DFT results

[PBE0-D3(BJ) on r²SCAN+rVV10 geometries] amorphous hydrogenated silicon carbonitride (a-SiCN:H) containing 39 at.% hydrogen (Si₃₆N₂₂C₂₈H₅₄ model), reaction Si-H + NH3 → Si-NH2 + H2 of one molecule with one Si-H bond, at one 1.5 Å bond picked for a low transition state, with the attacked Si bonded to 2 H, 1 N and 1 C, and the leaving H to 1 Si (remark: the same calculation in r2SCAN+rVV10 missed its lab check on reaction energies; the glass is a bond-switching model): reaction energy (relative to the gas-phase molecule and pristine glass, by-product in the gas phase, negative if exothermic) = -0.43 eV
[rev-vdW-DF2] reaction Ru(C2H5)Cp(CO)* → RuCp(CO)* + C2H5* on Ru(10-11) (remark: this method puts whole depositions too far uphill; a bond is so stretched that an adsorbate may be little more than its pieces): energy of reaction with all species adsorbed separately = -0.42 eV